DFT results

crystal; space group; functional; effective density of states for holes at T = 300 K [cm⁻³]; separation of the two highest valence bands in the VBM spin channel [eV]; splitting between the highest spin-up and highest spin-down valence states [eV]
C14H28CuN2O12S2; P-1; r2SCAN+rVV10; 4.1e+20; 0.01; 0.01
C2H14CuF8N2O4V2; No. 2; r2SCAN+U+rVV10; 8.7e+20; 0.04; 1.47
PaFe4P12; Im-3; DFT-r2SCAN; 5.3e+19; 1.01; 0.73
K2MnBr6; No. 14; r2SCAN+U+rVV10; 1.4e+20; 0.00; 0.03
KMgMoCl6; No. 163; r2SCAN+U+rVV10; 7.3e+20; 0.00; 0.99
C4H6Cl2N2OV; No. 2; r2SCAN+rVV10; 7.8e+20; 0.00; 1.56
Cs2KPu3O12; No. 166; DFT-r2SCAN; 2.2e+20; 0.16; 0.09
KSn2VF8; No. 2; r2SCAN+U+rVV10; 1.1e+21; 0.17; 0.49
C6H6CoN8O4; No. 15; r2SCAN+rVV10; 1.4e+21; 0.00; 0.65
CaLa9Cr5Ti5O30; No. 1; r2SCAN+U; 2.8e+20; 0.03; 0.02
C15H24CrN3; No. 146; r2SCAN+rVV10; 9.7e+20; 0.01; 0.90
RbCuIrBr6; No. 5; r2SCAN+rVV10; 4.2e+20; 0.08; 0.13